DFT results

| Compound | System | Theory | Remark | Initial-state part of the Te 3d5/2 shift (relative to Te bonded to 2 Si in gaseous Te(SiMe3)2) [eV] |
|---|---|---|---|---|
| α-cristobalite SiO2(101) surface with 4.9 single silanol groups per nm² | Te atom (in C3H9ClSbSiTe; bonded to Si and Sb) of the adsorbed product of the step O-SbCl2* + Te(SiMe3)2 → O-SbCl(Te(SiMe3))* + SiMe3Cl (earlier: SbCl3 binds at O-H and loses Cl as HCl), coverage = 0.61/nm2 | r2SCAN ΔSCF on r2SCAN+rVV10 geometries | not checked against measurements; the product may have lower forms | 0.89 |